Simulation summary

CoPb2TeO6 (Fm-3m), +2% biaxial strain in the (001) plane by DFT-PBE (remark: not the ground state) → density 8.661 g/cm³, mean distance to the nearest neighbour 2.142 Å, shortest distance from Pb to its first shell of neighbours 2.851 Å, longest distance from Pb to its first shell of neighbours 2.913 Å, strain normal to the (001) plane -2.537 %; vs experiment: unstrained CoPb2TeO6 (cubic, Fm-3m): density 8.994 g/cm³ (single crystal, X-ray density from cell)
Bi2FeAlO6 (R3) by HSEsol (remark: not the ground state) → largest spin moment on one atom 4.184 μB
Cu2CoSnS4 (Fmm2), ε_[001] = +3%, uniaxial by PBEsol0 → largest spin moment on one atom 2.408 μB
Ba2SrSi6 (P-3m1) by DFT-PBEsol → formation energy -0.41 eV per atom